Computed values

With PBEsol, we obtain for a neutral vacancy on the Ge sublattice (V_Ge) (site 3 of 3) in triclinic Ge₃Si₇ (space group P1, #1) (Ge-rich environment, 30 atoms per supercell) (remark: doubtful: it includes the strain energy of another functional's geometry) an energy of formation of 3.61 eV.